First-principles data

Tl2Ga2SSe3 [P3m1] / LDA (remark: doubtful: it includes the strain energy of another functional's geometry) / E$_{form}$ -0.33 eV atom⁻¹
Cd7Sn [P4/mmm] / r2SCAN / volume 22.5 Å³/atom
Fe$_2$Mn$_2$Ni [No. 107] / PET-OMat-S (machine-learned potential) (remark: not the ground state; without LO-TO splitting) / highest-frequency Γ mode without LO–TO splitting 258 cm-1
KLiNb$_2$O$_6$ [No. 155], pressure: 8 GPa / PBEsol / volumetric change -5.288 %
MnCoPdNi [No. 25] / r2SCAN / net spin moment 1.66 μ_B/atom
W$_3$MoTe$_8$ [No. 25] / LDA / calculated minimum vertical band gap 0.764 eV
Ta$_2$MoCo$_9$ [No. 160] / EAM (force field) / elastic stiffness c44 52.96 GPa
In$_4$AsSb$_3$ [No. 156] / PBEsol / density of electronic states g(E) within roughly 0.2 eV on either side of the Fermi level 0.040 states/eV per atom
PdSeO$_4$ [No. 15], +1.2% [100]/[010] shear strain / PBEsol / orientationally averaged effective hole mass (harmonic average) 2.389 mₑ / strain energy 0.136 meV/atom / shear stress 0.236 GPa
Hf2TiGeSi4 [Pm], +1.2% uniaxial strain along [010] / PBE / volume 17.0 Å³/atom
GeSi$_3$ [No. 160] / PBE / volume 21.2 Å³/atom
tetragonal WSi$_2$ [No. 139], ε = +2% along [001], all other strain components zero / PBEsol / nearest-neighbor distance averaged over all atoms 2.620 Å / minimum distance from Si to its nearest neighbors 2.620 Å / distance from silicon to the furthest atom in its first coordination sphere 2.671 Å